DFT results

1. rock-salt NaF in Fm-3m, +1.5% biaxial strain in the (111) plane: LDA calculated band gap 6.2 eV [expt.: unstrained NaF (Fm-3m): band gap 11.5 eV]
2. KRb2VO4 in I-42m, at 2.5 GPa: HSE06 calculated band gap 5.3 eV
3. Sc₂InSe in No. 160: mBEEF calculated band gap 0.0 eV
4. CsI in Fm-3m: r2SCANh calculated band gap 5.0 eV [expt.: CsI (Pm-3m): band gap 6.4 eV]
5. LuHCl in No. 166: rev-vdW-DF2 calculated band gap 0.0 eV
6. YZr₂N₃ in No. 139, -1% biaxial strain in the (001) plane: HSE06 calculated band gap 0.0 eV
7. SrLiAuGeS2Se2 in P1: HISS calculated band gap 2.1 eV
8. ordered Mg₀.₅Cd₀.₅O in No. 59: r2SCAN calculated band gap 1.7 eV
9. Be4Br6ICl in P1: HSE06+D3 calculated band gap 6.2 eV
10. NbZrGe₂As₂ in No. 99: PBEsol+DMFT calculated band gap 0.0 eV
11. La₂PtGe₃ in No. 44, on the lattice of La2PtSi3: LDA calculated band gap 0.0 eV
12. Ba2IrZnO6 in Fm-3m: HSE06 (remark: not the ground state) calculated band gap 1.6 eV
13. RhIrNi₂Al₄ in No. 25: PBEsol calculated band gap 0.0 eV
14. BaCuAs in No. 194: LDA calculated band gap 0.0 eV
15. In₂O₃ in No. 148: r2SCAN-L calculated band gap 1.4 eV [expt.: In2O3 (cubic bixbyite, Ia-3): band gap 2.9 eV (indirect)]
16. LaScO₂S in No. 99: TPSSh calculated band gap 4.1 eV